{"formula": "P diffusion along the Σ5(310)[001] symmetric tilt GB in bcc Mo", "xc": "RPBE", "remark": "the same calculation in r2SCAN missed its lab check", "P interstitial/interstitialcy migration energy, [001] direction [eV]": 1.63, "P interstitial/interstitialcy migration energy, [1-30] direction [eV]": 1.63}